Computed values

Crystal  Space group  Case  Functional  Remark  Result
4H-silicon carbide  No. 186  Zn at an interstitial site, 4H polytype, neutral  PBEsol  from a small supercell, whose images affect the defect strongly  on-site force constant of Zn (softest direction) 4.6 eV/Å²; on-site force constant of Zn (intermediate direction) 13.9 eV/Å²; on-site force constant of Zn (stiffest direction) 34.6 eV/Å²
zinc-blende AlP  F-43m  interstitial Zn, charge +2  r²SCAN  -  on-site force constant of Zn (in any direction) 6.3 eV/Å²